At the HISS level, the (10-10) surface of Sc3NiAl3Si2 in P-62m (22.7 Å film) shows an electron work function of 3.39 eV.